Computed values

hexagonal In₂Mo₃N₆ (space group P6₃/mcm, hexagonal), without spin polarization by DFT (r2SCAN) → E_f -0.33 eV per atom